Computed values

With GGA-PBEsol, we obtain for N at a (10-11)[1-210] STGB in hcp Ru (GB solute coverage = 1.52 atoms nm⁻²) (remark: the same calculation in r2SCAN missed its lab check) a segregation energy at the most favorable segregation site, referenced to the lowest-energy bulk Ru site (negative means segregation is favorable) of -0.70 eV.